Calculated properties

At the r²SCAN level, orthorhombic CaAg2Ga (space group #62) shows a nearest neighbours (Ag–Ga) of 2.63 Å and a nearest neighbours (Ca–Ga) of 3.11 Å.
At the r²SCAN level, cubic SrCdTl2 (space group #225) shows a volume of 28.4 Å³ per atom.
According to r²SCAN, tetragonal FePd15Bi4 (space group #123) has a magnetisation of 0.14 T and a spin polarisation at Fermi level of -22 %.
According to r²SCAN, rhombohedral Y2ZnSe (space group #166) has a formation energy of -1.17 eV per atom.
At the r2SCAN+rVV10 level, tetragonal TlS (space group I4/mcm) shows an electrons per atom (filled shells, Tl 6s) of 1.5, a band centre from the valence band top (filled shells, Tl 6s) of -5.34 eV, an electrons per atom (filled shells, Tl 6p) of 1.2, an electrons per atom (filled shells, S 3p) of 4.5 and a band centre from the valence band top (filled shells, S 3p) of -2.53 eV.
At the r2SCAN+U level, cubic Fr2LiMoF6 (space group #225) shows a net magnetic moment of 0.30 μB per atom.
According to r²SCAN, tetragonal Rh3Ir2Pd (space group #123) has a states at the Fermi level of 1.23 per eV per atom.
At the r²SCAN level, τ-MnAl (space group P4/mmm) shows a plasma frequency of 4.14 eV, a rms Fermi velocity of 5.04 ×10⁵ m/s, a resistivity times mean free path of 15.3 ×10⁻¹⁶ Ω m², a lowest plasma frequency of 3.30 eV, a highest plasma frequency of 5.44 eV and a resistivity times mean free path along best axis of 9.35 ×10⁻¹⁶ Ω m².
According to r²SCAN, orthorhombic bismuth scandate (BiScO3) (space group #62) has an electrons per atom (filled shells, O 2p) of 5.0 and a band centre from the valence band top (filled shells, O 2p) of -2.49 eV.
According to r²SCAN, Na3Ag3W2O6F6 (space group R-3) has an electrons per atom (filled shells, F 2p) of 5.7 and a band centre from the valence band top (filled shells, F 2p) of -4.39 eV.
According to r²SCAN, monoclinic TiW4 (space group #12) (remark: metallic, and in good metals electrons carry most of the heat) has a bulk over shear modulus of 2.47, a longitudinal sound speed of 5.02 km/s, a transverse sound speed of 2.57 km/s, a mean sound speed of 2.88 km/s, a Debye temperature of 342 K and a minimum lattice thermal conductivity of 0.90 W/(m K).
According to r2SCAN+rVV10, Tl3BiNp2S6 (space group C2/m) has a net magnetic moment of 0.00 μB per atom.
At the r2SCAN shifted to the HSE06 gap level, Sr2PN3 (space group Cmce) shows a refractive index at long wavelengths of 2.14, an electronic permittivity of 4.56, a refractive index at 589 nm of 2.20, a birefringence at long wavelengths of 0.062, a birefringence at 589 nm of 0.082 and a Abbe number of 23.
At the r²SCAN level, monoclinic Ca2Rh2Ga3 (space group #12) shows an absorption of a small sphere in water (400 to 700 nm) of 19 μm²/μm³ and an absorption of a small sphere in water (700 to 1350 nm) of 6.8 μm²/μm³.
At the r²SCAN level, Cd3O2S (space group Cc) shows a mean electron effective mass of 0.10 electron masses.
At the r2SCAN+rVV10 level, RbCdIn2Br5 (space group I4/mcm) shows a field gradient Vzz (In) of 3.70 ×10²¹ V/m², a field gradient's asymmetry (In) of 0.86, a quadrupole coupling size (In) of 69.1 MHz and a highest NQR line (In) of 10.8 MHz.
At the r²SCAN level, rhombohedral K6SbF12 (space group #148) shows a states at Fermi level with spin-orbit coupling of 0.64 per eV per atom.
According to r2SCAN+rVV10, chalcopyrite CdSnSb2 has a quadrupole coupling size (Sb) of 324 MHz and a highest NQR line (Sb) of 90.3 MHz.
According to r2SCAN+U, tetragonal Mn2ZrGe4O12 (space group #125) has a distance to the next valence band of its spin of 0.00 eV.
According to r2SCAN+rVV10, rhombohedral Li2InSbI6 (space group #148) has a mean Bader charge (Li) of 0.91 e, a mean Bader charge (In) of 0.67 e, a mean Bader charge (Sb) of 1.05 e and a mean Bader charge (I) of -0.59 e.
At the r²SCAN level, trigonal NiCm6Si2S14 (space group #143) shows a formation energy of -1.76 eV per atom.
At the r2SCAN + SOC level, Li2MgGeCl6 (space group R3) shows a valence spin splitting of 5 meV, a conduction spin splitting of 9 meV and a conduction spin splitting coefficient α of 0.08 eV Å.
At the r2SCAN+rVV10 level, rock-salt rubidium bromide (space group #225) shows a formation energy of -1.98 eV per atom. In experiments on it, the formation enthalpy is -389.2 kJ/mol (298 K).
According to r²SCAN, Hf2PdCu3 (space group P4mm) has a mean Bader basin volume (Hf) of 13.7 Å³, a mean Bader basin volume (Pd) of 19.1 Å³ and a mean Bader basin volume (Cu) of 15.3 Å³.